Calculated properties

GGA-PBEsol run on (0001) face of beta-Si3N4 carrying 6.0 NH2 sites and 6.0 NH sites per nm², band of the bend of NH bonded to Hf and Si (one mode per cell) at the reacting site after the step N-H* + Hf(MeCp)2Me(OMe) → N-Hf(MeCp)2(OMe)* + CH4, 1.5 nm² surface cell (remark: such values missed their lab check in r2SCAN+rVV10; the product may have lower forms) finished: harmonic wavenumber = 1069 cm-1
GGA-PBEsol run on (0001)-oriented α-Al2O3 with a hydroxylated surface (15.3 bridging OH sites/nm²), band of the Al-O stretch of OH bonded to two Al (one mode per cell) at the reacting site after the step O-H* + MoF6 → O-MoF5* + HF, 1.4 nm² surface cell (remark: such values missed their lab check in r2SCAN+rVV10; the product may have lower forms; less sure, as it couples to atoms that were held) finished: harmonic wavenumber = 685 cm-1
GGA-PBEsol run on Si(110) covered with hydrogen except at the reacting site, band of the P-H stretch of PH2 bonded to Si (2 modes per cell) at the reacting site after the step PH3(g) → PH2* + H* (at two bonded surface atoms (bare Si and bare Si)), 1.3 nm² surface cell (remark: the product may have lower forms) finished: harmonic wavenumber (intensity-weighted mean) = 2285 cm-1
HSE06 at r2SCAN's lattice run on cubic diamond (carbon), H_i, charge -1, D3d symmetry, local vibrational mode: the 2nd highest of 2, a bend or wag of H across its bonds to C and C, 2-fold degenerate finished: harmonic wavenumber = 1511 cm-1